Compound	Symmetry	System	Method	Computed lowest direct band-gap energy E_dir [eV]
InO	I4/mmm	+1% biaxial strain in the (001) plane	TASK	1.662